V substituting for Zr in CeZrNi4 (F-43m) (1 in 4) was studied in MACE-MPA-0 (machine-learned potential), where its ΔE_sub equals 0.74 eV.
Substitutional Ge on the Sb site (GeSb) (site 3 of 4) in Al3AsSb2 (P3m1) (1 in every 12 substituted) was studied in PET-OMat-S+D3(BJ) (machine-learned potential), where its ΔE_sub equals 0.52 eV.
Hg substituting for In in LaCu2InO4 (P-1) (1 in 4) was studied in MACE-MPA-0 (machine-learned potential), where its ΔE_sub equals 2.64 eV.
Within DFT (PBEsol), substitutional Cd on the Sn site (CdSn) in Ni4AuCuSn2 (R-3m) (1 in every 8 substituted) is found to have a ΔE_sub of 0.70 eV.
Substitutional Al on the Ga site (AlGa) in CuGaSe2 (P3m1) (1 in every 9 substituted) was studied in PW91 (remark: doubtful: it includes the strain energy of another functional's geometry), where its ΔE_sub equals -0.62 eV.
Within PET-OMat-S (machine-learned potential), substitutional Ni on the Co site (NiCo) in B2 CoFe (1 in every 16 substituted) is found to have a ΔE_sub of 0.33 eV.
Within PBEsol+D3, substitutional Mg on the Al site (MgAl) in GaAlPSb (R3m) (1 in every 7 substituted) (remark: doubtful: it includes the strain energy of another functional's geometry) is found to have a ΔE_sub of -0.57 eV.
Within PET-OMat-S+D3(BJ) (machine-learned potential), substitutional Cl on the S site (ClS) (site 7 of 7) in W4S7Se (P3m1) (1 in every 21 substituted) is found to have a ΔE_sub of 0.81 eV.
Within DFT (PBEsol), substitutional vanadium on the Rh site in RhIrO4 (Cmmm) (1 in every 4 substituted) is found to have a ΔE_sub of -4.54 eV.
As substituting for Sn in Ag6InSn (P4/mmm) (under +3% of biaxial strain in the (001) plane, 1 in 4) was studied in DFT (PBEsol) (remark: doubtful: it includes the strain energy of another functional's geometry), where its ΔE_sub equals 0.34 eV.
Within DFT (PBEsol), substitutional Mg on the In site (MgIn) (site 2 of 2) in In5GaN6 (P31m) (1 in every 15 substituted) is found to have a ΔE_sub of -0.14 eV.
Within MACE-MPA-0 (machine-learned potential), substitutional O on the N site (ON) (next to 5 Sc) in Sc3GaN4 (Pm) (1 in every 16 substituted) (remark: doubtful) is found to have a ΔE_sub of -3.04 eV.
Substitutional Sb on the S site (SbS) (site 5 of 5) in Sn4S5Se3 (P1) (1 in every 10 substituted) was studied in MACE-MPA-0+D3(BJ) (machine-learned potential), where its ΔE_sub equals 1.59 eV.
Substitutional Zn on the In site (ZnIn) in InCu3O2 (R-3m) (1 in every 4 substituted) was studied in PW91 (remark: doubtful: it includes the strain energy of another functional's geometry), where its ΔE_sub equals 0.32 eV.
Substitutional Ti on the Zr site (TiZr) in Zr2CN (R-3m) (1 in every 14 substituted) was studied in DFT (PBEsol), where its ΔE_sub equals 0.52 eV.
Substitutional Au on the Pt site (AuPt) (next to 1 Al, 3 P and 4 Ti) in Ti2Pt2AlP (R3m) (1 in every 8 substituted) was studied in DFT (r2SCAN), where its ΔE_sub equals 2.54 eV.